Calculated properties

crystal	symmetry	method	V/N [Å3/atom]
V₂MoIr	P4/mmm	r²SCAN	13.9
Hf2S	P63/mmc	HSE06	19.4